monoclinic HfO2 [P21/c], Si on Hf's site, net spin 1 μB at charge -1 and 0 μB at charge -2
functional: DD-r²SCAN
mass-weighted lattice relaxation ΔQ between the -1 and -2 charge states: 1.97 amu^½ Å
largest atom displacement on changing charge state, -1/-2: 0.13 Å

low-density a-InGaZnO₄ model with ρ = 5.53 g·cm⁻³, In atom (neighbours O at 2.09, 2.16, 2.16, 2.18, 2.18 and 2.52 Å; nearest metal Ga at 3.06 Å), quenched sample no. 6, free of defects
functional: HSE06 ΔSCF on r²SCAN geometries
remark: not checked against measurements; a learned potential made the glass
In 3d chemical shift in binding energy, referenced to the average of all In sites in the defect-free film: -0.05 eV

SiO2 on Si(001) (model 2), O atom (bonded to 2 Si at 1.62 to 1.64 Å with an angle of 137°; 2.7 Å from the defect's centre; 0.6 Å into the amorphous SiO2 from the interface) at interstitial H (charge +1; 1.9 Å into the Si from the interface) in a stack
functional: PBEsol ΔSCF on HSE06 geometries
remark: atoms' shifts narrowly missed their lab check; one small model of the interface
O 1s core-level shift (CLS) referenced to the same atom in the defect-free cell: 0.75 eV
contribution of initial-state effects to the oxygen 1s XPS shift compared with the same atom without the defect: 0.83 eV
core-hole screening contribution to the O 1s shift with respect to the same atom in the absence of the defect: -0.08 eV

gas-phase dissociation NHtBu → (CH3)2CNH + CH3, parent molecule: tert-butylaminyl radical
functional: r²SCAN-D4//ωB97X-D3(BJ)
remark: not checked against measurements
bond dissociation energy (BDE) at 0 K: 0.57 eV

Ge(100)-(2×1) slab fully Cl-capped at the dimers, one Cl per dimer atom, etch step (*Ge)GeCl3 + H(g) → *Ge• + GeHCl3(g) (H• breaking the last Ge-Ge back bond; once the site has reacted with 2 Cl2), surface area of 1.28 nm² per cell
functional: HSE06-D3(BJ)//r²SCAN+rVV10
remark: this method missed its lab check on barriers; includes the strain of a crowded layer; semilocal DFT tends to lower or remove radicals' barriers
barrier height measured from the adsorbed state: 0.32 eV
apparent activation barrier relative to the separated reactants: 0.30 eV
backward barrier from the adsorbed product state: 3.35 eV
overall barrier height with desorption, max(Ej − Ei) for state j after state i: 0.41 eV

pristine W(110) compared to a-SiO₂ with a surface OH density of 4.1 per nm², initial uptake of Hf(NO3)4 after the inhibitor acetylacetone (enol) (100 Pa; a layer with a one-molecule gap in each cell wherever it stays), at 10 Pa precursor
functional: transition-state theory on r²SCAN+rVV10 (no better than guessing on published processes)
remark: this method missed its lab check on sticking probabilities; first steps on ideal surfaces, not a film's selectivity; one patch of a glass that a learned potential made; the limits are for a further step that takes 1 s or no time; the slab has a lower form; this approach missed its lab check on selectivity; uptake on W(110) may be too high
lower bound on the base-10 logarithm of the uptake rate on W(110) relative to SiO₂ at 150 °C: 0.0
upper limit of the log10 uptake-rate ratio W(110)/SiO₂ at 150 °C: 1.8

the reaction HN(CH3)2* → N(CH3)2* + H* on Si-terminated NiSi2(111)
functional: rev-vdW-DF2
remark: not checked against measurements
reaction energy at infinite separation of the adsorbed species: -0.13 eV

H interstitial in an amorphous In-Zn mixed oxide (In:Zn = 1:1 by moles of metal), 162-atom model no. 2, EF = E_CBM, chemical potential from ½H₂
functional: HISS
remark: a learned potential made the glass; the activation energy is too high, to judge by measurements
formation plus migration energy for long-range diffusion, from the lowest-energy site, charge state +1: 0.26 eV

Zr₅Sn₄ [P6₃/mcm], geometry optimized at the r²SCAN level
functional: DFT-r2SCAN
average Fermi velocity: 3.94 ×10⁵ m/s

amorphous In-Ga-Zn oxide (In:Ga:Zn = 3:1:1), O atom (bonded to 4 In; 3.32 Å from the defect) at interstitial H (charge -1; as a hydroxyl; nearest metals In at 2.7 Å, In at 2.7 Å, In at 3.0 Å, In at 3.3 Å and In at 3.5 Å)
functional: LAK on r²SCAN geometries
remark: such values missed their lab check; a learned potential made the glass; it may ionize in a larger cell; metals trap two of the electrons, and in HSE06 such forms are almost never as stable as charge +1
nuclear quadrupole coupling constant C_Q of ¹⁷O: 3.04 MHz

MoO(OH)N* on the Mo/N-terminated β-Mo₂N(001) surface
functional: RPBE//rev-vdW-DF2
remark: the same calculation in rev-vdW-DF2 missed its lab check
reaction energy to form it from solid molybdenum and gaseous NH₃, H₂O and H₂: -1.10 eV

Hf₂CoP [P2₁/m], crystal structure from r2SCAN, cell edges b, a, c in order of increasing length
functional: r²SCAN + spin-orbit coupling
average Fermi velocity: 3.71 ×10⁵ m/s

alpha-quartz SiO₂ [P3₂21], Se dopant on an O site, M_tot = 1 μ_B at q = -1, M_tot = 0 μ_B at q = -2, metastable state at q = -1
functional: HISS
remark: one charge is never the lowest (negative U); such values missed their lab check
structural relaxation energy of the q = -1 state from the atomic positions of the q = -2 state: 1.04 eV
mean number of phonons emitted (Huang–Rhys factor) on relaxing in charge state -1 from the charge -2 geometry: 37
effective vibrational quantum ħΩ at charge -1 along the generalized coordinate Q between charge states -1 and -2: 20 meV
structural relaxation energy of the q = -2 state from the atomic positions of the q = -1 state: 1.10 eV
mean number of phonons emitted (Huang–Rhys factor) on relaxing in charge state -2 from the charge -1 geometry: 39
effective vibrational quantum ħΩ at charge -2 along the generalized coordinate Q between charge states -1 and -2: 21 meV

amorphous Ga-Zn oxide (Ga:Zn = 5:1), O atom (bonded to 2 Ga and 1 Zn; 2.84 Å from the defect) at an O vacancy (charge +2; the missing O was bonded to 3 Ga and 1 Zn; nearest metals Ga at 1.9 Å, Zn at 2.4 Å, Ga at 2.4 Å, Ga at 2.5 Å and Ga at 3.2 Å)
functional: HSE06 on r²SCAN geometries
remark: such values missed their lab check; a learned potential made the glass
nuclear quadrupole coupling constant C_Q of ¹⁷O: 5.91 MHz

gas-phase reaction Ge(NEtMe)4 → Ge(NEtMe)3 + NEtMe
functional: a collision-limit estimate on PBE0-D3(BJ)
remark: not checked against measurements
upper bound on log10(k∞/s⁻¹) at 200 °C: -10.3
upper bound on log10(k∞/s⁻¹) at 300 °C: -4.8
upper bound on log10(k∞/s⁻¹) at 400 °C: -0.9

PO adsorbed on Si-terminated MnP-type RhSi(011) (axes b < a < c)
functional: rev-vdW-DF2
q_ads (Bader): -0.67 e
adsorption-induced work function change at a coverage of one adsorbate per 1.58 nm²: 0.14 eV
top harmonic vibrational frequency of the adsorbed species: 669 cm^-1